compound, system, method, remark, step-induced dipole moment μ per edge repeat (μ > 0 lowers the work function) [D]
CoSi2, "A step (close-packed, with a square microfacet) on the (111) surface, fluorite structure, unreconstructed, terrace ending in a whole Si-Co-Si layer, one layer high, from the vicinal (113) surface with terraces 5.4 Å wide, second lowest-energy edge termination in PBEsol at midway chemical potentials, whose least coordinated atom is Si with 5 neighbours, stoichiometric", LDA on rescaled PBEsol geometries, such dipoles came out smaller than the few measured ones, 0.079